Simulation summary

La6ZnSi2 (Ama2), (001) surface / r²SCAN / E_surf 0.85 J/m²
B2 MnZn (100) surface / r²SCAN / E_surf 1.66 J/m²
Ba3HfTa4O15 (110) surface (Pc, no. 7) / r²SCAN / E_surf 1.18 J/m²
Ra3Ga3N5 (100) surface (C2/c, no. 15) / r²SCAN / E_surf 0.59 J/m²
Hf5Ge3N (0001) surface (P63/mcm, no. 193) / r²SCAN / E_surf 2.02 J/m²
RhSnTe (P21/c), (001) surface / r2SCAN+rVV10 / E_surf 1.03 J/m²
Mg3CdS4 (Pmn21), (120) surface / r²SCAN / E_surf 0.58 J/m²
Ta2Mo (I4/mmm), (001) surface / r²SCAN / E_surf 2.90 J/m²
Ca2MgPd2 (001) surface (Immm, no. 71) / PBEsol / E_surf 0.81 J/m²
CaPdBi2 (101) surface (P4/nmm, no. 129) / r²SCAN / E_surf 0.53 J/m²
Ti4Fe (310) surface (I4/m, no. 87) / r²SCAN / E_surf 1.98 J/m²
MgCdSn2As4 (211) surface (I-4, no. 82) / r2SCAN+rVV10 / E_surf 0.76 J/m²